Calculated properties

tetragonal Cd2Mn3O5 (I4/mmm) | PBEsol | formation energy: -1.11 eV per atom
ScInN2 (P3m1) | MS2 | formation energy: -0.84 eV per atom
orthorhombic SnAs2S4 (Pnma) | PBE | formation energy: -0.21 eV per atom
monoclinic ordered InGa0.5Al0.5O3 (Cm) | PBE (remark: doubtful: it includes the strain energy of another functional's geometry) | formation energy: -1.92 eV per atom
NbWSe4, nanosheet | WC (remark: doubtful: it includes the strain energy of another functional's geometry) | formation energy: -0.71 eV per atom
tetragonal ordered Mg0.25Cd0.5Zn0.25Te (I-4) | PBE | formation energy: -0.56 eV per atom
ZrWS2 (Pmm2) | PBE | formation energy: -0.76 eV per atom
trigonal HfTa3Al2C2 (P3m1) | MACE-MPA-0 (machine-learned potential) | formation energy: -0.60 eV per atom
tetragonal C3Si (P-4m2) | r2SCAN | formation energy: 0.38 eV per atom
Si3As4 (P31c) | PBEsol+D3 (remark: doubtful: it includes the strain energy of another functional's geometry) | formation energy: 0.12 eV per atom
rhombohedral Ba3VMn2O9 (R-3m) | PBE+U | formation energy: -2.62 eV per atom
tetragonal ordered Cd0.5Zn0.5O (P-4m2) | LDA | formation energy: -1.45 eV per atom
TaNbN2 (P-6m2) | r2SCAN+D3(BJ)-ATM | formation energy: -1.33 eV per atom
orthorhombic SnMoS4 (Imma) | MACE-MPA-0 (machine-learned potential) | formation energy: -0.43 eV per atom
alpha-trimagnesium diantimonide | PBE | formation energy: -0.36 eV per atom [measured: formation enthalpy = -71.7 kcal/mol, or -0.622 eV/atom (298 K)]
Sc2InGaN4 (P3m1), P3m1 order with 30% unlike pairs | PBE | formation energy: -0.88 eV per atom
trigonal YCd2Si2 (P-3m1) | PBEsol | formation energy: -0.22 eV per atom
hexagonal Ti7Nb2 (P-6m2) | PBE | formation energy: 0.04 eV per atom
orthorhombic ordered Sn0.25Ge0.5Si0.25O2 (Cmmm) | PBEsol | formation energy: -1.99 eV per atom
monoclinic NbTi3O8 (P2/m) | revPBE (remark: doubtful: it includes the strain energy of another functional's geometry) | formation energy: -2.75 eV per atom
orthorhombic ZrTaSi4 (Pmma) | PBE (remark: doubtful: it includes the strain energy of another functional's geometry) | formation energy: -0.44 eV per atom
orthorhombic AgAuBi2 (Immm) | PBE | formation energy: 0.07 eV per atom
trigonal ordered In0.5Ga0.5As0.5Sb0.5 (P3m1) | optB86b-vdW (remark: doubtful: it includes the strain energy of another functional's geometry) | formation energy: -0.10 eV per atom
trigonal ordered Mg0.5Zn0.5Se (P3m1) | MACE-MPA-0 (machine-learned potential) | formation energy: -0.98 eV per atom